Formula & Space group & System & Theory & Remark & Formation energy [eV] \\
\hline
ordered CdS0.5Se0.5 & Pm & neutral vacancy on the Se sublattice (site 2 of 3), 24-atom cell, from the pure elements & optPBE-vdW & doubtful: it includes the strain energy of another functional's geometry & 2.1 \\
Cu2Te & C2/m & neutral Cu interstitial, 24-atom cell, Cu-rich & rVV10 & - & 0.6 \\
La6SnP2Se3 & P-1 & neutral Se interstitial, 36-atom cell, from the pure elements & r2SCAN+SOC & doubtful: it includes the strain energy of another functional's geometry & 0.0 \\
Ba2ZrMoO6 & I4/mmm & neutral vacancy on the O sublattice, 30-atom cell, from the pure elements & PBEsol & doubtful & 6.0 \\
CrPd6In & P4/mmm & neutral In-on-Cr antisite defect, 32-atom cell, from the pure elements & HSE06 & doubtful: it includes the strain energy of another functional's geometry & -1.1 \\
CuPt-ordered GaP0.5As0.5 & - & neutral interstitial Li atom, 28-atom cell, from the pure elements & PBEsol & - & 0.4 \\
Mg4Pd3In & P4/mmm & neutral Mg-on-In antisite defect, 32-atom cell, from the pure elements & rMS-RPBEl & doubtful: it includes the strain energy of another functional's geometry & 0.2 \\
MgZrTa2O8 & P2 & neutral Mg-on-Ta antisite defect (site 2 of 2), 24-atom cell, from the pure elements & r2SCAN+D3(BJ) & - & 8.9 \\